First-principles data

w-aluminum nitride, Ni substituting for Al (NiAl) | the study of a defect (r2SCAN, against HSE06's band edges) | defect's formation energy in mid-gap, under the growth that favours it 2.73 eV | peak of the defect's emission 2.28 eV | defect's classical barrier to capture 2.08 eV
ordered Cd0.25Zn0.75Se in P-43m, Li substituting for Cd (LiCd) | the study of a defect (r2SCAN, against HSE06's band edges, with one trapped carrier's self-interaction removed) | defect's formation energy in mid-gap, under the growth that favours it 0.05 eV
monoclinic gallium(III) oxide, Sn substituting for Ga (SnGa) | the study of a defect (r2SCAN, against HSE06's band edges) | defect's formation energy in mid-gap, under the growth that favours it -0.74 eV